Computed values

Calculations on a (11-20) film of Al4P2S3 (about 8 Å thick (on the ordered crystal's own axes), with Te for the outermost S) with PBE yield a mean distance to the nearest neighbour of 2.418 Å, a height between the outermost atoms of 11.63 Å and a distance from a replaced site to the nearest atom of the rest of the film of 2.867 Å. With PBEsol, we obtain for the (10-10) surface of Cr2GaC MAX phase in P63/mmc (12.3 Å film) a mean distance to the nearest neighbour of 2.095 Å, a distance between the film's outermost nuclei of 11.43 Å and a shortest distance between two atoms of 1.918 Å. With r2SCAN+D3(BJ), we obtain for a sheet of In3Se2S in Cm (1 layer) a mean distance to the nearest neighbour of 2.594 Å, a height between the outermost atoms of 5.405 Å, a lattice constant a of 3.968 Å and a lattice constant b of 20.58 Å. With PBEsol, we obtain for the (10-10) surface of EuIn2Bi2 in P-3m1 (4.6 Å film) a mean distance to the nearest neighbour of 3.049 Å, a distance between the film's outermost nuclei of 2.888 Å and a shortest distance between two atoms of 3.006 Å. Calculations on the (110) NaCl-type CdS surface (17.2 Å thick) with PBEsol yield a mean distance to the nearest neighbour of 2.631 Å, a distance between the film's outermost nuclei of 15.30 Å and a shortest distance between two atoms of 2.566 Å. With PBEsol, we obtain for the (11$\bar{2}$0) AgCo surface in P$\bar{6}$m2 (9.3 Å thick) a mean distance to the nearest neighbour of 2.451 Å, a distance between the film's outermost nuclei of 8.490 Å and a shortest distance between two atoms of 2.217 Å. With PBE, we obtain for the (110) rock-salt PbSe surface (6.6 Å thick) a mean distance to the nearest neighbour of 3.026 Å, a distance between the film's outermost nuclei of 4.209 Å and a shortest distance between two atoms of 3.008 Å. With PBEsol, we obtain for the (10$\bar{1}$0) VAlC$_{2}$ surface in P6$_{3}$mc (5.7 Å thick) a mean distance to the nearest neighbour of 1.949 Å, a distance between the film's outermost nuclei of 4.723 Å and a shortest distance between two atoms of 1.888 Å.